Computed values

Task: estimate the r2SCAN meta-GGA result for Tm2Ru3Ge5 [Ibam].
Answer: bulk elastic modulus 153 GPa

Q: What does r2SCAN meta-GGA give for the (100) surface of Ca5Si2O8(O2) [P21/c]?
A: The E_surf is 1.7 J/m2.

Task: estimate the r2SCAN meta-GGA result for LiZn4AuSi4F30 [P-1].
Answer: mean atomic volume 11 A^3/atom

Q: What does r2SCAN meta-GGA give for Ti3Fe2Hg2 [I4/mmm]?
A: The mean atomic volume is 16 A^3/atom.

Task: estimate the r2SCAN meta-GGA result for YHfGe [P4/nmm].
Answer: density 8.25 g/cm³, energy relative to the most stable decomposition products 34 meV per atom, atomisation energy per atom 5.53 eV atom⁻¹ and density of states at the Fermi level 0.58 per eV per atom

Q: What does r²SCAN+rVV10 give for CuMg4O5 [I4/m]?
A: The net magnetic moment μ is 0.0 μB/atom.

Task: estimate the HSE06 hybrid DFT result for Ti11SnO24 [P-31m].
Answer: calculated bandgap energy 3.6 eV

Q: What does r2SCAN meta-GGA give for Mn3Pd5CuPb [Pmm2]?
A: The net magnetic moment μ is 0.0 μB/atom.

Task: estimate the r2SCAN meta-GGA result for BaMgSbF [P4/nmm].
Answer: density 4.82 g/cm³, energy relative to the most stable decomposition products -25 meV per atom and atomisation energy per atom 3.99 eV atom⁻¹

Task: estimate the r2SCAN meta-GGA result for a (100) slab of NaLiCuP [Pmn2_1].
Answer: valence band maximum below the vacuum level 3.1 eV

Q: What does r2SCAN meta-GGA give for a (101) slab of Na3Be2ZnP3 [Cmcm]?
A: The E_surf is 0.8 J/m2.

Q: What does r2SCAN meta-GGA give for η-carbide-type Zr3Zn3O?
A: The formation energy per atom is -1.1 eV atom⁻¹.

Q: What does r2SCAN meta-GGA give for NaYZn(SO4)3 [R3c]?
A: The shear modulus of elasticity is 24 GPa and the Young's modulus E is 63 GPa.

Task: estimate the r2SCAN meta-GGA result for Co24Al5 [I-43m].
Answer: formation energy per atom -0.1 eV atom⁻¹

Q: What does r2SCAN meta-GGA give for a (10-11) slab of ScAlHf2N2 [P6_3/mmc]?
A: The E_surf is 1.8 J/m2.

Q: What does HSE06 hybrid DFT give for AgAuScInO4 [P21/m]?
A: The formation energy per atom is -1.7 eV atom⁻¹.